First-principles data

Task: estimate the HSE result for a 2D sheet of MoS₃SeW (remark: doubtful).
Answer: E_vac − E_CBM 4.11 eV

Q: What does GGA-PBE give for a (110)-oriented tetragonal HfS₄Sn surface (I4₁/a, No. 88) (4.4 Å film)?
A: The E_vac − E_CBM is 4.68 eV.